We ran r²SCAN+rVV10 on rescaled r²SCAN geometries on the O interstitial in Re (space group P6_3/mmc) (most stable site, O next to 4 Re, O taken from H2O with release of H2) (remark: the same calculation in r2SCAN missed its lab check on heats of solution) and found that its E_sol (no ZPE) is 2.45 eV and its solution energy including r2SCAN zero-point energy is 2.27 eV.
We ran r²SCAN-D4//ωB97X-D3(BJ) on the gas-phase ligand exchange GaH(CH3)2 + SiH4 → GaH2(CH3) + SiH3CH3 (remark: not checked against measurements) and found that its 298 K reaction enthalpy is -8.3 kJ mol⁻¹.
We ran rev-vdW-DF2//r²SCAN+rVV10 on the etch step (*N)2(*NH)Ti(NH2) + HCl(g) → (*N)2(*NH)TiCl + NH3(g) (HCl replacing NH2; Ti in place of the reacting Si atom) on β-Si3N4(0001) with 6.0 NH2 and 6.0 NH per nm² (1.50 nm² cell) (remark: r2SCAN+rVV10 missed its lab check on barriers; a higher saddle may lie on the way; the saddle covers only a later part of the step) and found that its activation energy relative to the start of the reaction path is 0.06 eV, its transition-state energy relative to the separated reactants is -1.28 eV and its overall activation energy (maximum energy rise from any state to any later state, desorption included) is 0.11 eV.
When an O atom (neighbours Ga at 1.87 Å (which has 4 O), Zn at 1.89 Å (4 O), In at 2.06 Å (5 O); 3.23 Å from the defect) at an O vacancy (charge 0; the missing O was bonded to 1 Ga and 3 Zn; nearest metals Zn at 1.7 Å, Ga at 1.8 Å, Zn at 2.2 Å, Zn at 3.3 Å and Zn at 3.5 Å) in low-density a-InGaZnO4 (ρ = 5.53 g/cm³) is calculated with LAK with a full core hole on r²SCAN geometries (remark: such values missed their lab check; a learned potential made the glass), the O K-edge onset energy relative to that of the same atom in the defect-free cell is -0.88 eV and the shift of the intensity-weighted mean energy of the O K-edge absorption vs. the same atom with the defect absent is 0.25 eV.
When Rh substituting for Pt at the (111) coherent twin boundary in Pt (space group Fm-3m) is calculated with r2SCAN, the Bader charge of Rh at the site nearest the fault plane is 0.30 e, the dNN(Rh), site closest to fault plane is 2.771 Å, the Bader charge of Rh far from the fault is 0.30 e, the Rh nearest-neighbour distance far from the fault plane is 2.766 Å and the relaxation volume at a bulk-like site far from the fault plane is -1.3 Å^3.
When an O atom (bonded to 4 In; 2.58 Å from the defect) at an O vacancy holding one H (charge +1; as H on metal; the missing O was bonded to 3 In and 1 Ga; nearest metals In at 2.0 Å, In at 2.1 Å, Ga at 2.1 Å, In at 2.7 Å and Ga at 3.7 Å) in a-InGaO (In:Ga = 3:1) is calculated with r2SCAN (remark: not checked against measurements; a learned potential made the glass; without the cell's charged background, about 0.2 eV higher per unit of positive charge; with the core hole its sign may differ), the initial-state contribution to the O 1s binding energy shift from the average over O atoms in the defect-free film is 0.40 eV and the defect-induced initial-state shift in the O 1s binding energy of the same atom is 0.12 eV.
We ran transition-state theory on r²SCAN+rVV10 on the reaction PH2* → PH* + H* (decomposition of an adsorbed fragment; the group's H moves to a surface As atom that is three or more bonds from its site) at two bonded surface atoms (In-PH2 and As-H) on otherwise uncovered (110) surface of InAs (1.57 nm² cell) (remark: this method missed its lab check on barriers; the surface rearranged as it relaxed) and found that its log10 of k in 1/s for the activated step at a temperature of 400 °C is 1.0, its log10 of k in 1/s for the activated step at a temperature of 550 °C is 2.9 and its log10 of k in 1/s for the activated step at a temperature of 700 °C is 4.2.
When diffusion of the pair of substitutional P and a vacancy on Ni sites along the Σ5 (310)[001] symmetric tilt grain boundary in CsCl-type NiAl is calculated with PBEsol (remark: not checked against measurements; a path might leave an antisite behind; a lower path may exist), the Em along [1-30] is 3.89 eV, the migration barrier along the easiest direction, referenced to bulk is -0.72 eV and the migration barrier in the easiest direction minus the bulk's, plus the segregation energy is -2.76 eV.
We ran PBEsol on oxygen-deficient ZrO2 in the antipolar Pbca phase, with 1.56% of oxygen sites empty and no charge compensation (clamped to the polar phase's (111) plane at -2% biaxial strain, in its own lowest orientation, Zr32O63 cell) (remark: not checked against measurements) and found that its energy referenced to the polar Pca21 film is -18.6 meV per formula unit.
When H interstitial near the o-HfO2(100)/a-SiO2 interface (4.0 Å into the orthorhombic HfO2 from interface 2, bonded to 1 O at charge +1, bonded to 3 Hf at charge -2) is calculated with r2SCAN (remark: one site in one model; one charge is only metastable; its depth differs with its charge; the same calculation in HSE06 missed its lab check), the thermodynamic transition level (-1/-2) with respect to the valence band maximum of orthorhombic HfO2 is 5.33 eV.
We ran HSE06 on Mg incorporated on the Hf sublattice in o-HfO2 (space group Pca2_1) (net spin 0 μB at charge 0 and 1 μB at charge -1) (remark: one charge is never the lowest (negative U); from an extrapolated curve; such values missed their lab check) and found that its lattice relaxation energy in charge state 0, starting from the relaxed structure of charge state -1 is 3.06 eV.
When the gas-phase reaction Rh(cod)Cp + PH3 → Rh(PH2)(cod) + CpH (cod: 1,5-cyclooctadiene) is calculated with PBE0-D3(BJ)//ωB97X-D3(BJ) (remark: the same calculation in ωB97M-V missed its lab check on transition metals' reaction enthalpies), the 298 K reaction enthalpy is 140.7 kJ mol⁻¹.
We ran CCSD(T)//ωB97X-D3(BJ) on the protolytic ligand substitution of HfCl4(g) with CH3CH(CH3)OH(g) that produces Hf(CH3CH(CH3)O)Cl3(g) and releases HCl(g) (remark: the same calculation in ωB97M-V missed its lab check on transition metals' reaction enthalpies) and found that its 298 K reaction enthalpy is -15.6 kJ mol⁻¹.
We ran one-shot HSE06 on r²SCAN+rVV10 orbitals and geometries on a freestanding (101)-oriented Hf0.5Zr0.5O2 thin film 8 cation layers thick, cut from the ferroelectric orthorhombic Pca2_1 phase (polar axis c, Hf and Zr in alternate planes, with 1 × (O added as a peroxide) on each face per 37 Å² cell) (remark: not checked against measurements) and found that its bulk energy difference ΔE, parent phase minus monoclinic (P21/c) phase is 66.1 meV per cation.
When a shorted capacitor of polar (Pca21) ZrO2 (001) between Ti-ended TiN(111) electrodes (8 cation planes thick, rock-salt TiN strained to fit the film, abrupt single-domain model, polarization counted from cubic fluorite, with 1/2 O removed for each outermost cation at its top interface, polarized away from the top interface) is calculated with PBEsol with a finer k-mesh on r²SCAN+rVV10 geometries (remark: not checked against measurements; includes any change in the interface's reconstruction), the O extraction energy from the stoichiometric interface (μO from O2 at 0 K, no correction applied) is 5.08 eV per O removed.
We ran PBEsol on Si diffusion along the coincidence interface of Rh(111) with β-Si3N4(0001) (matched at 25:3 surface cells, rotated by 30°, Si3N4 strained by 2% and 2%) (remark: the same calculation in r2SCAN missed its lab check; an idealized interface) and found that its [-101] diffusion activation energy, migration plus any defect formation is 3.15 eV, its [1-21] diffusion activation energy, migration plus any defect formation is 3.15 eV, its change in diffusion activation energy from bulk to boundary (direction of lowest activation energy) is -0.09 eV and its activation enthalpy of s·δ·Dgb relative to volume diffusion, lowest-energy direction is -0.95 eV.